DFT results

r2SCAN gives the Ru<sub>2</sub>Al<sub>3</sub> (01-11) surface (P-3m1, No. 164) an electron work function of 4.5 eV.